Compound & Space group & System & Method & Remark & Result \\
\hline
C6H8Cl2N2Pt & P2/c & - & r2SCAN+rVV10 shifted to the HSE06 gap & - & refractive index at 589 nm at 11° to the c axis 1.78; real part of the refractive index at 589 nm with the electric field 15° off the a axis 1.94; n_b(589 nm) 1.94 \\
trigonal NdO2SeSm & #156 & - & r2SCAN & 4f levels left out & calculated minimum direct band gap 3.05 eV \\
tetragonal AlSnZn & #129 & - & r2SCAN & - & (ρλ)_max (worst transport axis) 7.86 ×10⁻¹⁶ Ω m² \\
Ca2MgCr2O8·2H2O & P-1 & - & r2SCAN+U & - & principal EFG component V_zz at the Ca site -2.34 ×10²¹ V/m²; (V_xx − V_yy)/V_zz at the Ca site 0.85; abs(C_Q) for Ca 2.31 MHz; maximum calcium nuclear quadrupole resonance (NQR) frequency 0.457 MHz; principal EFG component V_zz at the Mg site -1.06 ×10²¹ V/m²; (V_xx − V_yy)/V_zz at the Mg site 0.38 \\
triclinic C17H12N2O & #2 & - & r2SCAN+rVV10 & - & C 2p PDOS per atom integrated over occupied states 2.7; mean energy of the filled carbon 2p states measured from the valence band edge -4.66 eV; H 1s PDOS per atom integrated over occupied states 0.7; mean energy of the filled hydrogen 1s states measured from the valence band edge -5.43 eV; O 2p PDOS per atom integrated over occupied states 4.1; mean energy of the filled oxygen 2p states measured from the valence band edge -4.66 eV \\
monoclinic Cl5CoLa4 & #12 & - & r2SCAN+rVV10 & - & electron effective mass m* 1.20 mₑ \\
monoclinic Co3Ir2 & #12 & - & r2SCAN & - & volume magnetization μ_0M 1.31 T; spin polarisation at the Fermi level -49 % \\
monoclinic As4HfNi2Pd2TiZr & #6 & - & r2SCAN & - & (ρλ)_max (worst transport axis) 170 ×10⁻¹⁶ Ω m² \\
La3IrAl3Si2 & P-62m & - & r2SCAN & - & Fermi-level DOS including spin-orbit effects 0.29 per eV per atom; cohesive energy E_c including the spin-orbit interaction 5.02 eV/atom \\
orthorhombic B6Fe3Y2 & #65 & - & r2SCAN & - & principal EFG component V_zz at the Y site 4.31 ×10²¹ V/m²; (V_xx − V_yy)/V_zz at the Y site 0.67 \\
Ba2HfTiS6 & R-3m & - & r2SCAN & - & r2SCAN band gap without spin-orbit coupling 0.21 eV \\
orthorhombic KNa2O5Os & #71 & - & r2SCAN & - & volume per atom 13.5 Å^3/atom \\
orthorhombic NNiY3 & #63 & - & r2SCAN & - & ΔH_f -0.83 eV/atom \\
orthorhombic C2K2O4 & #55 & - & HSE06 & - & calculated minimum direct band gap 4.43 eV; bandgap calculated with spin–orbit coupling (SOC) 4.43 eV \\
MgGaAs & C2 & - & r2SCAN & - & modulus of rigidity 29.3 GPa; Young's modulus of elasticity 74.5 GPa; transverse contraction ratio 0.27; density ρ 4.18 g/cc; B 54.3 GPa; elastic anisotropy (universal index) 0.35 \\
Zr5Si4 & P63/mcm & - & r2SCAN & - & calculated energy gap 0.00 eV \\
orthorhombic Ga2InN3 & #36 & - & r2SCAN shifted to the HSE06 gap & - & refractive index along the a axis at 589 nm 2.56; n_b(589 nm) 2.56; index of refraction for c-polarized light (589 nm) 2.57 \\
monoclinic BeCsF4Rb & #11 & - & r2SCAN + spin-orbit coupling & - & spin-splitting energy ΔE (VB) 0.00 meV; valence-band linear Rashba/Dresselhaus spin-splitting coefficient 0.00 eV Å; magnitude of the conduction-band spin splitting 0.00 meV; coefficient α of the linear-in-k spin splitting in the conduction band 0.00 eV Å \\
LaCrSi & Pnma & - & r2SCAN & - & mean Cr spin moment together with the spin it induces in its surroundings 4.18 μB \\
CaLaRh2Al & Imm2 & - & r2SCAN & - & ε_2 at 0.5 eV excluding the intraband (Drude) term 46; ε_2 at 0.75 eV excluding the intraband (Drude) term 42; ε_2 at 1 eV excluding the intraband (Drude) term 34; ε_2 at 1.25 eV excluding the intraband (Drude) term 29; ε_2 at 1.5 eV excluding the intraband (Drude) term 21; ε_2 at 2 eV excluding the intraband (Drude) term 13 \\
Mg2ZrCo & P4mm & - & r2SCAN & - & CIE L* 77; a* 2; CIE b* -3; colour coordinate C* (CIELAB) 3 \\
Y3Ni2IrIn3 & P-62m & 193Ir Mössbauer spectrum & r2SCAN & - & isomer shift (IS) at the Ir site relative to Ir metal 0.53 mm/s \\
A15 V3Pd & Pm-3n & - & r2SCAN & - & bulk elastic modulus 184 GPa \\
tetragonal Cu2InLa2Pd5 & #127 & - & r2SCAN & - & mean net atomic charge of La from Bader analysis 1.54 e; mean net atomic charge of Pd from Bader analysis -0.64 e; mean net atomic charge of Cu from Bader analysis -0.10 e; mean net atomic charge of In from Bader analysis 0.31 e \\